Formula & Case & Method & Remark & Ionization energy without geometry relaxation [eV] & Adiabatic ionization potential [eV] & EA_vert [eV] & Adiabatic electron affinity EA_ad [eV] & Negative-ion vertical detachment energy [eV] \\
\hline
gaseous SiMeBr2 & name: dibromo(methyl)silicon & CCSD(T)//ωB97X-D3(BJ) & not checked against measurements & 8.23 & 7.15 & 1.53 & 2.44 & 3.17 \\